Computed values

crystal  symmetry  case  functional  remark  result
PdCo2Sn4  C2/m  under biaxial strain of +1.6% in the (100) plane  r²SCAN  -  d_max from Sn to its first coordination shell 3.268 angstrom; out-of-plane strain ε⊥ for the (100) orientation -1.432 %
BaSnZrTiO6  P4mm  under biaxial strain of -1.5% in the (001) plane  r²SCAN  -  me* 0.88 mₑ
Au8Ag3  C2/m  -  HSE06  -  formation enthalpy -0.05 eV atom⁻¹
Mn2SeTe  Pmmn  under biaxial strain of +2% in the (001) plane  HSE06  not the ground state  largest single-site spin moment (m_max) 4.576 μ_B